DFT results

crystal	symmetry	case	theory	result
CdHg4SeTe4	R3m	+4.5% equibiaxial strain in (11-20), other strain components zero	DFT (PBEsol)	lowest optical phonon at the zone centre (negative if imaginary) 17.44 cm⁻¹
Mg3Hg2Te5	R3m	at 1 GPa	hybrid DFT (HSE06)	change in volume -2.441 %